[PET-MAD-S 1.6 (machine-learned potential)] tetragonal lithium lead nitride LiPbN (#131), at 6 gigapascals (remark: without LO-TO splitting): highest zone-center phonon frequency = 849 cm⁻¹
[PBEsol] Mg4Zn3O7 (R-3m), +1.5% uniaxial strain along [0001]: mean transverse strain = -0.324 %
[TASK] trigonal silver cerium arsenide Ag2CeAs2 (#164), -1% (10-10) biaxial strain: calculated smallest direct gap = 0.678 eV
[PBEsol] orthorhombic intermetallic HfTi8 (#38), +2% (001) biaxial strain: lattice constant a = 2.883 Å, lattice constant b = 4.644 Å, lattice constant c = 23.37 Å, density = 5.960 g/cm³, mean distance to the nearest neighbour = 2.684 Å, shortest distance from Hf to its first shell of neighbours = 2.664 Å